Calculated properties

Crystal	Space group	Functional	Result
Ru2InSi	P4/mmm	r²SCAN	unscreened free-carrier plasma energy ħω_p 5.83 eV; minimum unscreened plasma energy over polarizations 4.90 eV; ħω of the lowest plasmon 20.55 eV; α_s (opaque sample) 45 %; luminous transmittance of a 10 nm thick film 27 %; width of the hyperbolic frequency range 0.00 eV
Ba2Zn4AlSi3	P-4m2	r²SCAN	unscreened free-carrier plasma energy ħω_p 3.75 eV; minimum unscreened plasma energy over polarizations 1.31 eV; ħω of the lowest plasmon 12.40 eV; α_s (opaque sample) 46 %; luminous transmittance of a 10 nm thick film 21 %; width of the hyperbolic frequency range 0.00 eV
Y2Ni4AuAs3	P-4m2	r²SCAN	unscreened free-carrier plasma energy ħω_p 3.85 eV; minimum unscreened plasma energy over polarizations 2.85 eV; ħω of the lowest plasmon 15.90 eV; α_s (opaque sample) 45 %; luminous transmittance of a 10 nm thick film 30 %; width of the hyperbolic frequency range 0.00 eV
Ti2MoRh	P4/mmm	r²SCAN	unscreened free-carrier plasma energy ħω_p 5.21 eV; minimum unscreened plasma energy over polarizations 4.81 eV; ħω of the lowest plasmon 11.01 eV; plasmonic figure of merit −ε′/ε″ at 633 nm 0.09; α_s (opaque sample) 36 %; luminous transmittance of a 10 nm thick film 13 %
TiGaAl2	P4/mmm	r²SCAN	unscreened free-carrier plasma energy ħω_p 6.03 eV; ħω of the lowest plasmon 16.31 eV; α_s (opaque sample) 42 %; luminous transmittance of a 10 nm thick film 24 %; width of the hyperbolic frequency range 0.00 eV; interband ε_2 averaged over 800–2500 nm 23
BaAg3Ga2	C2/m	r²SCAN	unscreened free-carrier plasma energy ħω_p 3.76 eV; minimum unscreened plasma energy over polarizations 2.89 eV; ħω of the lowest plasmon 8.73 eV; plasmonic figure of merit −ε′/ε″ at 633 nm 0.94; α_s (opaque sample) 32 %; luminous transmittance of a 10 nm thick film 37 %
Mg5TaPt6	Cmmm	r²SCAN	unscreened free-carrier plasma energy ħω_p 5.23 eV; minimum unscreened plasma energy over polarizations 3.29 eV; ħω of the lowest plasmon 15.96 eV; plasmonic figure of merit −ε′/ε″ at 633 nm 0.23; α_s (opaque sample) 36 %; luminous transmittance of a 10 nm thick film 21 %
Ca2RhZn2	Immm	r²SCAN	unscreened free-carrier plasma energy ħω_p 4.48 eV; minimum unscreened plasma energy over polarizations 3.28 eV; ħω of the lowest plasmon 11.15 eV; plasmonic figure of merit −ε′/ε″ at 633 nm 0.29; α_s (opaque sample) 39 %; luminous transmittance of a 10 nm thick film 33 %
Rh3VS4	P-43m	r²SCAN	unscreened free-carrier plasma energy ħω_p 1.92 eV; ħω of the lowest plasmon 4.10 eV; optical transparency window width ΔE above the plasmon 0.00 eV; plasmonic figure of merit −ε′/ε″ at 633 nm 0.27; α_s (opaque sample) 51 %; luminous transmittance of a 10 nm thick film 40 %
La2Ag2GeSi	P-6m2	r²SCAN	unscreened free-carrier plasma energy ħω_p 1.82 eV; minimum unscreened plasma energy over polarizations 0.94 eV; ħω of the lowest plasmon 12.69 eV; α_s (opaque sample) 50 %; luminous transmittance of a 10 nm thick film 33 %; width of the hyperbolic frequency range 0.00 eV
Mg5Rh6Ga	Immm	r²SCAN	unscreened free-carrier plasma energy ħω_p 6.02 eV; minimum unscreened plasma energy over polarizations 5.86 eV; ħω of the lowest plasmon 15.78 eV; plasmonic figure of merit −ε′/ε″ at 633 nm 0.34; α_s (opaque sample) 34 %; luminous transmittance of a 10 nm thick film 35 %
VWMo6	Cmmm	r²SCAN	unscreened free-carrier plasma energy ħω_p 7.71 eV; minimum unscreened plasma energy over polarizations 7.61 eV; ħω of the lowest plasmon 11.01 eV; plasmonic figure of merit −ε′/ε″ at 633 nm 0.05; α_s (opaque sample) 35 %; luminous transmittance of a 10 nm thick film 15 %
La2NiIr	Amm2	r²SCAN	unscreened free-carrier plasma energy ħω_p 4.47 eV; minimum unscreened plasma energy over polarizations 3.74 eV; ħω of the lowest plasmon 10.47 eV; α_s (opaque sample) 42 %; luminous transmittance of a 10 nm thick film 19 %; width of the hyperbolic frequency range 0.00 eV
Sr3AlV2O9	P-3m1	r2SCAN+U	unscreened free-carrier plasma energy ħω_p 1.75 eV; minimum unscreened plasma energy over polarizations 1.20 eV; ħω of the lowest plasmon 1.02 eV; optical transparency window width ΔE above the plasmon 1.25 eV; α_s (opaque sample) 78 %; luminous transmittance of a 10 nm thick film 81 %
VNi9Sn2	P4/mmm	r²SCAN	unscreened free-carrier plasma energy ħω_p 2.06 eV; minimum unscreened plasma energy over polarizations 1.66 eV; ħω of the lowest plasmon 15.91 eV; plasmonic figure of merit −ε′/ε″ at 633 nm 0.38; α_s (opaque sample) 34 %; luminous transmittance of a 10 nm thick film 18 %
TiNbIn	C2/m	r²SCAN	unscreened free-carrier plasma energy ħω_p 3.06 eV; minimum unscreened plasma energy over polarizations 2.32 eV; ħω of the lowest plasmon 16.00 eV; α_s (opaque sample) 44 %; luminous transmittance of a 10 nm thick film 19 %; width of the hyperbolic frequency range 0.00 eV